DFT results

monoclinic Cs3P2(110) slab [C2/c, #15] / r2SCAN+rVV10 / work function 1.44 eV
C15 CsBi2(110) slab / r2SCAN+rVV10 / work function 3.14 eV
Li2Zn5Si5O16 [P1] / r2SCAN+U / shear modulus 37 GPa / Young's modulus 93 GPa
rhombohedral Bi3Te2S2 [R-3m, #166] / r2SCAN+rVV10 / energy of formation -0.27 eV/atom
monoclinic ZnNi2O3(O2) [C2/m, #12], (20-1)-oriented surface / r²SCAN / surface energy 0.48 J/m2
α-quartz SiO2, substitutional aluminum impurity at the silicon site / the study of a defect (r2SCAN, against HSE06's band edges, with one trapped carrier's self-interaction removed) / defect's formation energy in mid-gap, under the growth that favours it 0.38 eV
orthorhombic NaHgAsO4(100) slab [Cmcm, #63] / r²SCAN / ionization energy 6.41 eV
tetragonal Sc2VIr5B2 [P4/mbm, #127] / r²SCAN / calculated band gap 0.00 eV